* PdCo2PtGe2 in Amm2, at 3 GPa: HSE12s DOS within ~0.4 eV of E_F 0.237 states/eV per atom, largest atomic spin magnetic moment 1.891 Bohr magnetons
* HfTaW6S12Se4 in Imm2, at 0.5 GPa: r2SCAN+D3(BJ) average volume per atom 18.9 Å^3/atom